DFT results

monoclinic Gd3RbNa2S6 in C2/m, No. 12
functional: DFT (r2SCAN)
maximum spin magnetic moment on a single atom: 6.997 μ_B